trigonal As$_{4}$GaIn$_{5}$P$_{2}$ [P3m1, No. 156], neutral antisite Ga on the In sublattice (site 2 of 5), 36-atom cell, from the pure elements by AM05 (remark: doubtful: it includes the strain energy of another functional's geometry) => formation energy E$_{f}$ -0.26 eV
triclinic AlIn$_{5}$PSb$_{5}$ [P1, No. 1], Ga-on-In substitution (site 2 of 5), 1 in 20 by PET-OMAD-S+D3(BJ) (machine-learned potential) => substitution energy 0.01 eV
rhombohedral Ir$_{2}$PdSc$_{4}$Zn [R$\bar{3}$m, No. 166], neutral Zn vacancy, 32-atom cell by r²SCAN+SOC => DOS near E$_{F}$ (about ±0.4 eV) 0.500 states/eV per atom
AgCaPdSi$_{2}$, (100)-oriented slab, about 10 Å thick by DFT-PBEsol => computed E$_{gap}$ 0.00 eV
orthorhombic B$_{4}$Co$_{2}$Ta (001) [Immm, No. 71], 18.5 Å film by DFT-HSE06 => work function Φ 5.26 eV
monoclinic Nb$_{2}$Ru$_{5}$Ti$_{3}$ [P2/m, No. 10] by DFT-PBEsol => computed E$_{gap}$ 0.00 eV
trigonal Ge$_{7}$Si$_{2}$Sn$_{3}$ [P3m1, No. 156] by DFT-HSE06 (remark: doubtful) => DOS near E$_{F}$ (about ±0.4 eV) 0.120 states/eV per atom
TiV$_{2}$, (110)-oriented slab, about 9 Å thick, with Zr for the outermost Ti by DFT-HSE06 => work function Φ 4.32 eV
tetragonal Ge$_{4}$Sn (100) [I4$_{1}$/a, No. 88], 9.2 Å film, hydrogen-capped by DFT-r2SCAN => valence band maximum below the vacuum level 4.89 eV
orthorhombic N$_{3}$TaZn$_{2}$ (100) [Cmc2$_{1}$, No. 36], 14.6 Å film by HISS (remark: doubtful: it includes the strain energy of another functional's geometry) => E$_{surf}$ 1.07 J/m2
tetragonal Mn$_{5}$Nb$_{4}$Zr (101) [P4/mmm, No. 123], 11.9 Å film by DFT-r2SCAN => DOS near E$_{F}$ (about ±0.2 eV) 0.496 states/eV per atom, spin polarization near the Fermi level -10.05 %, max. atomic spin moment m$_{s}$ 3.887 μ_B
monoclinic Ni$_{6}$Sc$_{2}$Si (100) [C2/m, No. 12], 8.3 Å film by SevenNet-l3i5 (machine-learned potential) => E$_{surf}$ 1.56 J/m2
Hf5Ru4In [P4/mmm], (110) surface, 9.0 Å film by r²SCAN+SOC (remark: doubtful: it includes the strain energy of another functional's geometry) => E$_{surf}$ 2.14 J/m2
Hf2Ti2VSe10 [C2/m], sheet, 1 layer by r²SCAN+D3(BJ) => magnetization M 0.09 μB/atom
trigonal InS$_{3}$Si [P$\bar{3}$1m, No. 162], Al-on-Si substitution, 1 in 6 by TM (remark: doubtful: it includes the strain energy of another functional's geometry) => substitution energy 0.60 eV
orthorhombic In$_{4}$LaRu (001) [Pmma, No. 51], 7.4 Å film by PET-OMat-S (machine-learned potential) => E$_{surf}$ 0.76 J/m2
Sc4IrNi2Zn [R-3m], neutral Zn vacancy, 32-atom cell, from the pure elements by DFT (LDA) (remark: doubtful: it includes the strain energy of another functional's geometry) => formation energy E$_{f}$ 1.40 eV
beta-ZnP2 [P21/c], Ag substituting for Zn (site 2 of 2), 1 in 16 by DFT-HSE06 (remark: doubtful) => substitution energy 1.60 eV
MnSnS3 [P21/m] by rev-vdW-DF2 => DOS near E$_{F}$ (about ±0.4 eV) 0.353 states/eV per atom, spin polarization near the Fermi level -16.19 %, max. atomic spin moment m$_{s}$ 3.750 μ_B
Pb6S2Se3Te [C2/m] by DFT-HSE06 (remark: doubtful: it includes the strain energy of another functional's geometry) => E$_{f}$ -0.55 eV per atom
rhombohedral As$_{2}$GeTe$_{4}$ [R$\bar{3}$m, No. 166], Mn-on-Ge substitution, 1 in 4 by HISS => computed width of the largest electronic gap close to E$_{F}$ 0.751 eV, computed electronic gap between occupied and empty levels 0.751 eV, M$_{tot}$ per cell 5 μ_B, max. atomic spin moment m$_{s}$ 4.617 μ_B
FeCo8Ni [Pm] by DFT-PBEsol => unit cell dimension a 2.455 Å, lattice constant b 3.981 Å, c-axis length 10.75 Å
hexagonal CCrGaNb (11$\bar{2}$0) [P6$_{3}$mc, No. 186], 7.5 Å film by SevenNet-l3i5 (machine-learned potential) => E$_{surf}$ 2.07 J/m2
trigonal AgCl$_{6}$CoCs$_{2}$ [P$\bar{3}$m1, No. 164] by DFT-r2SCAN (remark: doubtful) => harmonic average of the effective mass of holes over crystal directions 4.200 m_0